DFT results

Crystal  Symmetry  Functional  E_f [eV per atom]
B5Al3P5As3  P3m1  r²SCAN  -0.2
In2GaAlAs3P  No. 8  HSE06  -0.4